| crystal | case | theory | remark | energy change on moving the solute from a substitutional site in bulk Rh to the segregation site [eV] |
|---|---|---|---|---|
| Re at the Σ5 (001) twist GB in fcc Rh | substituting on the most open Rh site, one solute atom per 0.72 nm² | DFT-r2SCAN | this method missed its lab check | 0.52 |